DFT results

According to AM05, B3 AlSb has a theoretical largest gap near E<sub>F</sub> of 1.212 eV and a theoretical E<sub>LUMO</sub> − E<sub>HOMO</sub> of 1.212 eV. Experiment gives AlSb (F-43m) a band gap of 1.62 eV (300 K).

At the DFT (r2SCAN) level, tetragonal AlMg<sub>2</sub>NaSe<sub>4</sub> (100) (space group I-42m) (6.3-Å-thick slab) shows a conduction band minimum below the vacuum level of 3.5 eV.